| Formula | Space group | Case | Functional | Remark | Result |
|---|---|---|---|---|---|
| Hg2SeTe | R3m | - | rVV10 | without LO-TO splitting | highest-frequency Γ mode without LO–TO splitting 110 1/cm |
| CdAlGaSe$_{3}$Te | P1, no. 1 | - | DFT-PBEsol | - | B$_{0}$ 34 GPa |
| Ag$_{3}$Cd | Pm$\bar{3}$m, no. 221 | - | HSE12 | - | calculated band-gap energy 0.00 eV |
| Li2ZnGeTe4 | I-4 | - | PET-OMat-S (machine-learned potential) | - | atomic volume 30.7 A^3/atom |
| HfMoS$_{4}$ | Pm, no. 6 | - | rVV10 | - | atomic volume 20.1 A^3/atom |
| TiVBr$_{6}$ | P$\bar{3}$1m, no. 162 | - | r2SCAN+D3(BJ) | doubtful | hole effective mass (harmonic mean over directions) 8.130 m_e |
| Ga2SeS | P3m1 | +1% uniaxial strain along [1-100] | rVV10 | - | lowest q = 0 optical phonon frequency ν$_{opt}$ (minus sign if imaginary) 20.78 1/cm |
| Ga$_{6}$Se$_{5}$S | P3m1, no. 156 | - | r2SCAN+D3(BJ) | - | formation energy per atom -0.70 eV/atom |